Computed values

[rev-vdW-DF2] CaLaTeSe (R3m, No. 160): density of states within about 0.2 eV of the Fermi energy = 0.417 states/eV per atom, average band velocity magnitude at EF = 5.545 10⁵ m/s
[PBEsol+SOC] LaGaSe2 (Pm, No. 6): calculated lowest direct band-gap energy E_dir = 1.003 eV
[DFT-LDA] BaTiN2 (P4/nmm): calculated lowest direct band-gap energy E_dir = 0.765 eV
[OFR2] CuTi2As3 (P-4m2, No. 115): volume = 15.9 A^3/atom
[HSE06 hybrid DFT] Si2GeC (Cm, No. 8): calculated energy gap = 0.00 eV
[v2-sregTM] AgZnSbO4 (I-4) (remark: doubtful): harmonic average of the effective mass of holes over crystal directions = 3.506 m0
[r2SCAN meta-GGA] In7As2Sb5 (R3m, No. 160), +1.5% [11-20] uniaxial strain: E(ε) − E(0) = 1.328 meV/atom, uniaxial tensile stress (negative in compression) = 0.878 GPa
[MACE-MPA-0 (machine-learned potential)] Sr2IrSnN2 (Pmmm, No. 47): incompressibility = 61 GPa
[CHGNet 0.3.0 (machine-learned potential)] TiGaSi (Cmcm, No. 63), -0.8% [010] uniaxial strain: E(ε) − E(0) = 0.200 meV/atom, uniaxial tensile stress (negative in compression) = -0.537 GPa
[r2SCAN+D3(BJ)-ATM] CaYAgS3 (C2/m, No. 12): volume = 21.8 A^3/atom
[QSGW] HgTl2PbCl4 (C2/m, No. 12), -1% biaxial strain parallel to (100): calculated lowest direct band-gap energy E_dir = 4.346 eV
[DFT (PBEsol)] Dy2CuAu (Fm-3m, No. 225), +3% [110]/[001] shear strain: average distance from each atom to its closest neighbor = 2.983 Å, distance from gold to the closest atom in its first coordination shell = 2.990 Å, d_max from Au to its first coordination shell = 3.066 Å
[r2SCAN meta-GGA] In3BN3P (P3m1, No. 156) (remark: without LO-TO splitting): highest optical phonon frequency at Γ = 919 cm^-1
[r2SCAN meta-GGA] Nb5In (P4/mmm, No. 123), (001)-plane biaxial strain: +3.6%, cell clamped out of plane: density of states within about 0.2 eV of the Fermi energy = 0.805 states/eV per atom, E(ε) − E(0) = 51.75 meV/atom, average in-plane stress (tensile positive) = 11.35 GPa
[DFT (PBEsol)] wurtzite beryllium telluride: E − EZB = 4.91 meV/atom
[r2SCAN+D3(BJ)-ATM] Ba2Ag5BiSe3S3 (Cm): harmonic average of the effective mass of holes over crystal directions = 1.001 m0